Calculated properties

Formula  Space group  System  Method  Density of states within about 0.2 eV of the Fermi level [states/eV per atom]  Spin polarisation near the Fermi level [%]  Largest spin moment on one atom [μB]
tetragonal VPd5Au2(100)  I4/mmm  7.9 Å thick film  PBEsol  0.817  32.43  0.661